Simulation summary

Na-Sc co-doped wurtzite ZnO with 4.17% Na and 4.17% Sc on the cation sites, zero stress, single Zn<sub>44</sub>Na<sub>2</sub>Sc<sub>2</sub>O<sub>48</sub> SQS, homogeneous polarization switching via the nonpolar h-BN-like phase; r2SCAN+rVV10 (remark: not checked against measurements); activation barrier for ferroelectric switching: 78.2 meV per formula unit; ΔE between final and initial polarization states, E<sub>final</sub> − E<sub>initial</sub>, with dopants kept on their original sites: 3.3 meV per formula unit; half of the polarisation reversal 2P_s along the c-axis: 82.8 μC/cm2
polar orthorhombic (Pca21) ZrO2 with Al on 6.25% of the cation sites and Ta on 6.25% of the cation sites, stress-free, one quasi-random Zr28Al2Ta2O64 cell, uniform polarization reversal through the tetragonal structure; r2SCAN meta-GGA (remark: not checked against measurements); activation barrier for ferroelectric switching: 24.0 meV per formula unit; ΔE between final and initial polarization states, E<sub>final</sub> − E<sub>initial</sub>, with dopants kept on their original sites: 3.1 meV per formula unit; half of the polarisation reversal 2P_s along the c-axis: 44.4 μC/cm2
Pca2_1 HfO<sub>2</sub>:(La,Al) with 6.25% La and 6.25% Al on the cation sublattice and 3.12% charge-compensating V_O on the O sublattice, fully relaxed at zero stress, one Hf<sub>28</sub>La<sub>2</sub>Al<sub>2</sub>O<sub>62</sub> special quasirandom structure, uniform switching path that exchanges the polar and spacer layers; r2SCAN+rVV10 (remark: not checked against measurements; the polar phase is strongly distorted; includes an atom's hop to another site); activation barrier for ferroelectric switching: 25.1 meV per formula unit; ΔE between final and initial polarization states, E<sub>final</sub> − E<sub>initial</sub>, with dopants kept on their original sites: 4.2 meV per formula unit; half of the polarisation reversal 2P_s along the c-axis: 42.4 μC/cm2
orthorhombic (oIII, Pca2_1) ZrO<sub>2</sub> with 6.25% of its oxygen sites left vacant without charge compensation, homogeneous switching, Pca2_1 → Pbcm → Pca2_1 with O crossing the cation planes, stress-free Zr<sub>32</sub>O<sub>60</sub> cell; r2SCAN meta-GGA (remark: not checked against measurements); activation barrier for ferroelectric switching: 102.6 meV per formula unit; ΔE between final and initial polarization states, E<sub>final</sub> − E<sub>initial</sub>, with dopants kept on their original sites: 3.0 meV per formula unit; half of the polarisation reversal 2P_s along the c-axis: 64.3 μC/cm2
HfO<sub>2</sub> (Pca2₁) doped with Ce at 6.25% of the cation sublattice, (111) thin film, in-plane biaxial strain +2%, one Hf<sub>30</sub>Ce<sub>2</sub>O<sub>64</sub> quasirandom supercell, homogeneous ferroelectric switching along the polar/spacer layer-exchange path; HSE06 on r2SCAN+rVV10 geometries (remark: not checked against measurements; may be too low, as this method's own top may lie elsewhere; another path to the same state is lower); activation barrier for ferroelectric switching: 22.8 meV per formula unit
wurtzite GaN doped with 25% Sc on the cation sites, (0001) thin film, in-plane biaxial strain 0%, one Ga<sub>36</sub>Sc<sub>12</sub>N<sub>48</sub> quasirandom supercell, homogeneous ferroelectric switching along the path through the planar h-BN-like configuration; DFT (PBEsol) (remark: not checked against measurements); activation barrier for ferroelectric switching: 362.9 meV per formula unit; ΔE between final and initial polarization states, E<sub>final</sub> − E<sub>initial</sub>, with dopants kept on their original sites: 1.7 meV per formula unit
ZrO<sub>2</sub> (Pca2₁) doped with Ti at 6.25% of the cation sublattice, (111) thin film, in-plane biaxial strain -2%, one Zr<sub>30</sub>Ti<sub>2</sub>O<sub>64</sub> quasirandom supercell, homogeneous ferroelectric switching along the polar/spacer layer-exchange path; HSE06 on r2SCAN+rVV10 geometries (remark: not checked against measurements); activation barrier for ferroelectric switching: 25.5 meV per formula unit
Hf<sub>0.5</sub>Zr<sub>0.5</sub>O<sub>2</sub> (Pca2₁) doped with Ti at 6.25% of the cation sublattice, fully relaxed at zero stress, one Hf<sub>15</sub>Zr<sub>15</sub>Ti<sub>2</sub>O<sub>64</sub> special quasirandom structure, uniform switching path that exchanges the polar and spacer layers; r2SCAN+rVV10 (remark: not checked against measurements; another path to the same state is lower); activation barrier for ferroelectric switching: 74.8 meV per formula unit
Zr-substituted wurtzite AlN (cation-site fraction 12.5%) with compensating cation vacancies (cation-site fraction 4.17%), unstressed, one Al<sub>40</sub>Zr<sub>6</sub>N<sub>48</sub> SQS, +P to −P along the lowest unconstrained path located, 48 f.u. switched; DFT-LDA (remark: not checked against measurements); activation barrier for ferroelectric switching: 68.1 meV per formula unit
Ca-Hf co-doped wurtzite AlN with 16.7% Ca and 16.7% Hf on the cation sites, unstressed, one Al<sub>32</sub>Ca<sub>8</sub>Hf<sub>8</sub>N<sub>48</sub> SQS, +P to −P along the lowest unconstrained path located, 48 f.u. switched; DFT-LDA (remark: not checked against measurements); activation barrier for ferroelectric switching: 41.3 meV per formula unit
polar Pca2₁ Hf<sub>0.5</sub>Zr<sub>0.5</sub>O<sub>2</sub> with cation-site fractions of 3.12% La and 3.12% Ta, unstressed, one Hf<sub>15</sub>Zr<sub>15</sub>LaTaO<sub>64</sub> SQS, +P to −P along the lowest unconstrained path located, 32 f.u. switched; r2SCAN meta-GGA (remark: not checked against measurements); activation barrier for ferroelectric switching: 48.4 meV per formula unit
Hf<sub>0.5</sub>Zr<sub>0.5</sub>O<sub>2</sub> (Pca2₁), (111) thin film, in-plane biaxial strain +2%, one Hf<sub>16</sub>Zr<sub>16</sub>O<sub>64</sub> quasirandom supercell, homogeneous ferroelectric switching along the polar/spacer layer-exchange path; HSE06 on r2SCAN+rVV10 geometries (remark: not checked against measurements; may be too low, as this method's own top may lie elsewhere; another path to the same state is lower); activation barrier for ferroelectric switching: 29.4 meV per formula unit